Calculated properties

crystal  space group  theory  remark  magnetization M [Bohr magnetons per atom]
AuScO2  P63/mmc, no. 194  DFT-r2SCAN  -  0.0
ErIr4B4  P2/c, no. 13  DFT-PBE  4f moments left out  0.0
Pt3Ga2Al3  R-3m  DFT-r2SCAN  -  0.0
CuPdO2  Pmna, no. 53  DFT-PBE  -  0.0
CsRuTeO6  Imma, no. 74  r2SCAN+rVV10  -  0.0
LiTiB4  P6/mmm, no. 191  DFT-r2SCAN  -  0.0
Ba2(ClO4)Cl3  Pmn21, no. 31  DFT-r2SCAN  -  0.0
AgNbO3 (silver niobium oxide)  R3c, no. 161  r2SCANh  -  0.0
Cs2CuHg2O4  P21/m, no. 11  r2SCAN+rVV10  the magnetic order is undecided  0.0
Li2Be(CO3)2  C2  PBE0  -  0.0
Ce4BiN2Te  P4mm, no. 99  DFT-PBE  -  0.5
LiCuCo4O8  F-43m, no. 216  DFT-r2SCAN  -  0.1
In3O4F  C2/m, no. 12  r2SCAN+rVV10  -  0.0
Tl2HgSiS4  I-42m  r2SCAN+rVV10  -  0.0
Mn(OH)3·H2O  P21, no. 4  r2SCAN+U+rVV10  -  0.4
CsTlO  C2/m, no. 12  DFT-r2SCAN  -  0.0
CsHgCl3  I4/mcm, no. 140  r2SCAN+rVV10  -  0.0
Rb2AgAuI6  I4/mmm, no. 139  r2SCAN+rVV10  -  0.0
Rb3Cd2F7  I4/mmm, no. 139  DFT-r2SCAN  -  0.0
Ag2SiF6 (silver fluorosilicate)  Fm-3m, no. 225  DFT-HSE06  -  0.0
LiCoCrF6  P42nm, no. 102  DFT-r2SCAN  -  0.0
Tl9LaTe6  I4/m, no. 87  r2SCAN+rVV10  -  0.0
SnF4 (tin tetrafluoride)  F222, no. 22  DFT-PBE  -  0.0
Re6SiB2  Pbcn, no. 60  DFT-r2SCAN  -  0.0